{"compound": "Hf in place of Zr at the 180° domain wall on (010) in polar orthorhombic (Pca21) ZrO2", "system": "with the tetragonal pattern reversed and the polar layers in register, which is locally Pbca, charge 0, defect at (0, 0, 0) of the non-polar parent's cell, one defect per 54 Å² of wall", "method": "r2SCAN+rVV10", "distance from Hf to its nearest bonded neighbor at the lowest-energy domain-wall site [Å]": 2.03, "Bader atomic charge of Hf in the minimum-energy configuration at the domain wall [e]": 2.73, "shortest bond length of Hf in the energetically favoured domain [Å]": 2.03, "net Bader charge of Hf in the lower-energy domain [e]": 2.73}
{"compound": "amorphous In-Zn-O with In:Zn = 1:5", "system": "O atom (bonded to 2 In and 2 Zn at 1.98 to 2.24 Å), pristine structure from quench run 1", "method": "HSE06 on r2SCAN geometries", "remark": "such values missed their lab check; a learned potential made the glass", "¹⁷O quadrupolar coupling constant C_Q [MHz]": -3.58}
{"compound": "(0001) face of beta-Si3N4 carrying 6.0 NH2 sites and 6.0 NH sites per nm²", "system": "band of the symmetric N-H stretch of weakly hydrogen-bonded NH2 bonded to Si (5 modes per cell) at the reacting site before the step N-H* + Hf(NMe2)4 → N-Hf(NMe2)3* + HNMe2, 1.5 nm² supercell", "method": "r2SCAN+rVV10", "remark": "not checked against measurements", "IR intensity per cell from the dynamic dipole normal to the surface [km/mol]": 0.0}
{"compound": "gas-phase reaction ZnI2 + NH3 → ZnI(NH2) + HI", "method": "CCSD(T)//PBE0-D3(BJ)", "remark": "not checked against measurements", "ΔH_298K for the reaction [kJ mol⁻¹]": 123.6}